Computed values

LDA run on K4Cu2SbBi (space group Amm2), Zn substituting for Cu, 1 in 8 (remark: doubtful: it includes the strain energy of another functional's geometry) finished: ΔE_sub = 0.08 eV